DFT results

* silver lithium sulfide AgLiS [Cmcm], (100) slab, 4.5 Å slab: PBE+D3(BJ) EA 3.07 eV